First-principles data

crystal	symmetry	system	method	remark	result
diamond cubic silicon	No. 227	Au_Si-Li_i associate, net magnetization 2 μB (q = 0), 1 μB (q = -1)	HISS	the spin is unsure; the carrier changes its orbital on the way; such barriers missed their lab check, and real ones can be far lower	Marcus-theory energy barrier to electron capture, initial charge 0 0.31 eV; Marcus barrier for hole capture in charge state -1 1.26 eV
(11-20) face of 4H-SiC terminated by hydrogen	-	reaction SiH2Cl2(g) + H* → SiH2Cl* + HCl(g) (exchange with a surface group; the molecule's Si atom gives one of its own H atoms to the leaving group, and takes the surface's) at a surface Si atom, 1.07 nm² supercell	rev-vdW-DF2//r2SCAN+rVV10	not checked against measurements	adsorption energy prior to reaction (negative values indicate binding) -0.32 eV; E_rxn (non-interacting reactants to non-interacting products) 0.82 eV; pre-desorption reaction energy E_rxn (vs. separated reactants) 0.55 eV; desorption energy of the gaseous byproduct 0.27 eV
amorphous mixed oxide of indium, gallium and zinc in the atomic proportions 2:3:1	-	In atom (neighbours O at 2.05, 2.07, 2.09 and 2.11 Å; nearest metal Zn at 2.83 Å; 2.69 Å from the defect) at interstitial H (charge +1; as a hydroxyl; nearest metals Ga at 2.3 Å, In at 2.6 Å, In at 2.7 Å, In at 2.9 Å and In at 2.9 Å)	DFT (r2SCAN)	such values missed their lab check, which had only other elements; a learned potential made the glass	¹¹⁵In NQCC (C_Q) -221 MHz; asymmetry η_Q of the quadrupole coupling tensor 0.55
OH on Mo(110) with 12.5 preadsorbed CO per nm²	-	surface cell area 1.12 nm²	rev-vdW-DF2	this method missed its lab check on clean surfaces	formation energy (reference species: H2O(g), H2(g)) -0.99 eV; adsorption energy relative to that on the clean surface (positive = destabilized) 0.43 eV
α-cristobalite SiO2(101) with a single-silanol density of 4.9 nm⁻²	-	reaction In-O-H* + SiCl4 → In-O-SiCl3* + HCl (next cycle's ligand exchange; following O-H* + InMe3 → O-InMe2* + CH4 and then O-InMe2* + H2O → O-InMe(OH)* + CH4 and then O-InMe(OH)* + H2O → O-In(OH)2* + CH4; the grafted In is bonded to one O and one OH of the surface), 1.63 nm² supercell	transition-state theory on HSE06-D3(BJ)//r2SCAN+rVV10	r2SCAN+rVV10 missed its lab check on barriers; a lower path may exist; other bonds change too; the starting surface has a lower form	log k (k in s⁻¹) for crossing the barrier from an intermediate, 300 °C 2.6; log k (k in s⁻¹) for crossing the barrier from an intermediate, 400 °C 4.0
Ir(CH2CHCH2)(CO)3(ads) → Ir(CH2CHCH2)(CO)2(ads) + CO(ads) on O-covered Ir(211), initial O coverage 7.7 atoms nm⁻²	-	surface cell area 1.82 nm²	rev-vdW-DF2	-	iridium-carbon distance in the activated complex (bond being broken) 2.28 Å; absolute value of the transition-state imaginary frequency, frozen slab 73 1/cm; total net Bader charge of the adsorbed species in the TS geometry -0.15 e; ZPE correction to the forward barrier -0.05 eV
initially bare ZrN(100), after adsorbing 4.8 H per nm²	-	reaction 1/2 H2(g) → H(surface), 0.84 nm² cell	r2SCAN+rVV10	not checked against measurements; a rebuilt layer, which a real surface needn't reach	mean reaction energy between zero coverage and this coverage -0.14 eV; avg. reaction energy, initial coverage 2.4 nm⁻², final coverage as stated -0.06 eV
hafnia	No. 29	Si_Hf-Sr_Hf associate, charge -2, C1 symmetry, local vibrational mode: the 3rd highest of 3, mainly a stretch of O-Si	HSE06 at r2SCAN's lattice	its lab check passed, but had no case like this; may lie within the host's longitudinal optical band	harmonic wavenumber 829 1/cm
rutile TiO2 with 2 Bi for Ti and 1 O vacancy in 12 formula units	-	lowest arrangement found, stress-free, space group P1, the ideal rutile cell's axes a ≤ b	DFT-LDA	the same calculation in r2SCAN+rVV10 missed its lab check; the rutile cell is partly reconstructed; the rutile cell can't hold a distortion that may lower it; functionals disagree on whether it's polar; the cell is polar, so this may be a frozen ferroelectric's response; undoped rutile TiO2 comes out much too soft	wavenumber of the soft transverse optical phonon polarised along b 212 1/cm; soft-mode dielectric strength normalised to the sum over all polar phonons (E ∥ b) 0.13
bare monoclinic ZrO2(-111)	-	reaction N2H4 → NHNH2* + H* (dissociative adsorption), 1.33 nm² cell	rev-vdW-DF2//r2SCAN+rVV10	not checked against measurements	adsorption energy prior to reaction (negative values indicate binding) -1.81 eV; relative energy of the product (non-interacting reactants taken as zero) -0.98 eV; ΔE_rxn relative to the separated reactants, best site found -1.58 eV
bare anatase TiO2(101)	-	ordered monolayer of the sulfonic acid C10H5F17O3S (R-SO3H → RSO3* + H*, R = 1H,1H,2H,2H-perfluorodecyl, H* on a surface anion)	r2SCAN+rVV10 on rev-vdW-DF2 geometries	this kind of calculation missed its lab check	most stable coverage by energy per molecule (among 2.07, 2.58 and 3.45) 2.58 molecules/nm²
Mg3CdTe4	No. 215	Bi_Cd, ordered phase of the alloy	r2SCAN+rVV10	-	QTAIM charge of the Bi atom with the defect in the +1 charge state 0.81 e; QTAIM charge of the Bi atom with the defect in the 0 charge state 0.53 e; QTAIM charge of the Bi atom with the defect in the -1 charge state 0.09 e
Ga3AlP4	P-43m	Ir on Ga's site, an ordered alloy	DD-RSH-CAM	-	distance between Ir and its nearest neighbor P in the -1 charge state 2.31 Å; Ir displacement from the ideal lattice site, charge state -1 0.00 Å; distance between Ir and its nearest neighbor P in the -2 charge state 2.28 Å; Ir displacement from the ideal lattice site, charge state -2 0.19 Å
restructured form of adsorbate-free C54-TiSi2(001) after adsorbing 7.7 F per nm²	-	reaction F(g) → F(surface), 1.57 nm² surface cell	rev-vdW-DF2//r2SCAN+rVV10	not checked against measurements; a rebuilt layer, which a real surface needn't reach	mean reaction energy between zero coverage and this coverage -5.40 eV
bare Ru(0001)	-	C atom (bonded to 3 H and C; one of 3 alike) of intact adsorbed dicobalt hexacarbonyl tert-butylacetylene, coverage 0.63 per nm²	r2SCAN ΔSCF on r2SCAN+rVV10 geometries	its lab check passed, but had no case like this; partly dissociated, with a bond stretched by over 18%; a charge-transfer final state, so the main line may lie higher	C 1s binding energy (referenced to the Fermi level, calibrated to one measured line) 283.93 eV
amorphous In-Ga oxide (In:Ga = 2:1)	-	In atom (bonded to 5 O; to 6 O without the defect; 2.43 Å from the defect) at an O vacancy (charge +2; the missing O was bonded to 4 In; nearest metals In at 2.3 Å, In at 2.4 Å, In at 2.5 Å, In at 2.8 Å and In at 3.0 Å)	HSE06 on r2SCAN geometries	such values missed their lab check, which had only other elements; a learned potential made the glass	¹¹⁵In NQCC (C_Q) -230 MHz
amorphous Ga-Zn oxide (Ga:Zn = 1:2)	-	O atom (bonded to 2 Ga and 1 Zn; 3.27 Å from the defect) at interstitial H (charge -1; as a hydroxyl; nearest metals Ga at 2.4 Å, Ga at 2.5 Å, Zn at 2.8 Å, Ga at 2.8 Å and Zn at 3.3 Å)	HSE06 on r2SCAN geometries	such values missed their lab check; a learned potential made the glass; it may ionize in a larger cell; metals trap two of the electrons, and in HSE06 such forms are almost never as stable as charge +1; includes a lasting rearrangement of the glass	¹⁷O C_Q 4.79 MHz
wurtzite AlN	P63mc	Y on Al's site next to interstitial H, charge -1, atom: N with 3 Al at 1.82 to 1.88 Å and 1 Y at 2.18 Å, 2.2 Å from the defect	PBEsol ΔSCF on r2SCAN geometries	such values missed their lab check	N 1s core-electron binding energy shift (ΔCEBE) relative to the pristine lattice -1.27 eV
gas-phase dissociative electron attachment e⁻ + LaCp2(SH) → LaCp(SH)⁻ + Cp	-	-	B2GP-PLYP-D3(BJ)//ωB97X-D3(BJ)	not checked against measurements	thermochemical threshold at 0 K 3.84 eV
diamond (carbon)	-	Zn_C, charge -1, spin 1/2, about C3v symmetry, nucleus: C with 3 C at 1.49 to 1.51 Å and 1 Zn at 1.78 Å, 2.93 Å from the atom with the most spin, mean of 3 alike	PBEsol on HSE06 geometries	a mean over unlike nuclei or directions	¹³C Fermi contact term a 2.88 MHz; dipolar part of the ¹³C hyperfine interaction, (A∥ − A_iso)/2 6.24 MHz; ∫(ρ↑ − ρ↓) dV over the atom's Voronoi cell 0.049 electrons
ligand redistribution GaH2(C2H5)(g) + SiH4(g) → GaH3(g) + SiH3CH2CH3(g)	-	-	ωB97M-V//ωB97X-D3(BJ)	-	κ_Eck at 100 °C for the highest-lying TS 1.1; κ_Eck at 200 °C for the highest-lying TS 1.1; κ_Eck at 300 °C for the highest-lying TS 1; κ_Eck at 400 °C for the highest-lying TS 1
Pd2Si	P-62m	Fe2P-type structure, in tension along [10-10], other stresses relaxed	DFT (r2SCAN)	past the first instability in r2SCAN	true tensile stress at 5% strain 5.14 GPa; true tensile stress at 7.5% strain 7.05 GPa; true tensile stress at 10% strain 8.69 GPa; true tensile stress at 12.5% strain 9.33 GPa; true tensile stress at 15% strain 10.1 GPa; true tensile stress at 17.5% strain 11.1 GPa
Sn_In with added F near the a-HfO2/a-In2O3 interface	-	3.0 Å into the a-In2O3 from interface 1	HISS	one site in one model; not checked against measurements	E_bind of F (isolated-atom reference, positive = stable against loss of the atom), same charge +1 with and without the atom 2.18 eV; binding energy with respect to atomic F (positive = exothermic binding) at E_F = E_C of amorphous In2O3 3.77 eV
amorphous In-Zn mixed oxide with a molar In-to-Zn ratio of 1:3	-	Zn atom (bonded to 4 O; 3.65 Å from the defect) at interstitial H (charge -1; as H on metal; nearest metals Zn at 1.6 Å, In at 1.9 Å, Zn at 2.7 Å, Zn at 3.0 Å and Zn at 3.1 Å)	DFT (r2SCAN)	such values missed their lab check; a learned potential made the glass; usually not the lowest form at this charge	⁶⁷Zn NQCC (C_Q) -16.3 MHz; asymmetry η_Q of the quadrupole coupling tensor 0.82
amorphous mixed oxide of indium, gallium and zinc in the atomic proportions 3:2:1	-	Zn atom (bonded to 4 O; 3.56 Å from the defect) at an O vacancy (charge 0; the missing O was bonded to 3 In and 1 Zn; nearest metals In at 1.9 Å, Zn at 1.9 Å, In at 2.1 Å, In at 3.2 Å and Zn at 3.5 Å)	DFT (r2SCAN)	such values missed their lab check; a learned potential made the glass; it may ionize in a larger cell	⁶⁷Zn NQCC (C_Q) -19.9 MHz; asymmetry η_Q of the quadrupole coupling tensor 0.28
alpha-quartz germania	-	Y_Ge-V_O associate, charge 0, spin 1/2, about C1 symmetry, nucleus: O with 2 Ge at 1.72 to 1.76 Å, 5.28 Å from the atom with the most spin	PBEsol on HSE06 geometries	this charge is never the stable one	isotropic hyperfine interaction with the oxygen-17 nucleus -3.68 MHz; axial component of the ¹⁷O hyperfine tensor, (A∥ − A_iso)/2 -1.31 MHz; ¹⁷O quadrupole coupling constant -7.58 MHz; ∫(ρ↑ − ρ↓) dV over the atom's Voronoi cell 0.008 electrons
GaN(0001) with F:Ga(top) = 3:4	-	reaction GaBr2* + F* + HBr(g) → GaBr3* + HF(g) at a top Ga atom (originally bonded to 3 N and 3 F), 1.40 nm² surface cell	r2SCAN+rVV10	not checked against measurements; a state may be metastable; the polar slab has an unscreened field	energy of reaction for ligand uptake -0.49 eV
reaction cyclo[CH2CH2CH2CHCHCH]* → chd* + H* on Si-terminated hexagonal MoSi2(10-11)	-	chd: 1,3-cyclohexadiene	optB88-vdW//rev-vdW-DF2	the same calculation in rev-vdW-DF2 missed its lab check	E_TS − E_IS, with the adsorbed reactant as initial state 1.00 eV
amorphous In-Zn oxide (In:Zn = 1:2)	-	O atom (bonded to 2 In and 2 Zn; 1.74 Å from the defect) at interstitial H (charge +1; as a hydroxyl; nearest metals Zn at 2.3 Å, Zn at 2.4 Å, In at 2.5 Å, Zn at 2.5 Å and Zn at 2.6 Å)	DFT (r2SCAN)	such values missed their lab check; a learned potential made the glass	¹⁷O C_Q 2.16 MHz; asymmetry η_Q of the quadrupole coupling tensor 0.23
the gas-phase ligand exchange ZrH2Cl2 + BH3 → ZrH3Cl + BH2Cl	-	-	r2SCAN-D4//ωB97X-D3(BJ)	not checked against measurements	heat of reaction ΔH at 298 K 122.3 kJ mol⁻¹
bulk solid phase of CuCl	F-43m	etch reaction CuCl(s) + en(g) → CuCl(en)(g) (en = ethylenediamine)	r2SCAN+rVV10	-	overall reaction energy per removed atom 0.44 eV
the reaction SiIOC(CH3)(CHC(CH3)(O))* → SiOC(CH3)(CHC(CH3)(O))* + I* on Sc/Si-terminated ScSi(010) (axes c < a < b)	-	-	rev-vdW-DF2	this method missed its lab check	E_TS − E_IS, with the adsorbed reactant as initial state 0.06 eV